Simulation summary

Formula	Space group	Case	Theory	Elastic strain energy [meV/atom]	Tangential stress [GPa]
HfSSe	#156	[1-100], [11-20] shear strain component = +3%	LDA	3.529	1.716